Simulation summary

[r2SCAN] copper iridium oxide Cu₂IrO₅ [C2/c], (1 0 0) face: E_ads of H₂O (r2SCAN) = -0.88 eV, E_ads of NH₃ (r2SCAN) = -1.30 eV, adsorption energy of H₂O relative to that of NH₃ at the r²SCAN level = 0.42 eV
[r2SCAN] intermetallic YCu₆Ga₆(0 1 0) slab [Immm]: E_ads of H₂O (r2SCAN) = -0.97 eV, E_ads of NH₃ (r2SCAN) = -1.13 eV, adsorption energy of H₂O relative to that of NH₃ at the r²SCAN level = 0.163 eV
[r2SCAN] intermetallic Y₂Cu₇(0001) slab [R3̄m]: E_ads of H₂O (r2SCAN) = -0.98 eV, E_ads of NH₃ (r2SCAN) = -1.04 eV, adsorption energy of H₂O relative to that of NH₃ at the r²SCAN level = 0.061 eV
[r2SCAN] intermetallic YCoOs(0 1 1) slab [Imma]: E_ads of H₂O (r2SCAN) = -0.99 eV, E_ads of NH₃ (r2SCAN) = -1.00 eV, adsorption energy of H₂O relative to that of NH₃ at the r²SCAN level = 0.008 eV
[r2SCAN] intermetallic Pt₂Cu₂Be(0 0 1) slab [I4/mmm]: E_ads of H₂O (r2SCAN) = -0.44 eV, E_ads of NH₃ (r2SCAN) = -0.72 eV, adsorption energy of H₂O relative to that of NH₃ at the r²SCAN level = 0.28 eV
[r2SCAN] intermetallic V₄W₃Al(0 0 1) slab [Pmmm]: E_ads of H₂O (r2SCAN) = -0.75 eV, E_ads of NH₃ (r2SCAN) = -1.07 eV, adsorption energy of H₂O relative to that of NH₃ at the r²SCAN level = 0.322 eV
[r2SCAN] ordered Ga₀.₂₅Al₀.₇₅As(1 0 2) slab [I4̄2m]: E_ads of H₂O (r2SCAN) = -1.33 eV
[r2SCAN] Ru2Ge [Pnma], (210) surface: E_ads of H₂O (r2SCAN) = -0.52 eV, E_ads of NH₃ (r2SCAN) = -0.99 eV, adsorption energy of H₂O relative to that of NH₃ at the r²SCAN level = 0.461 eV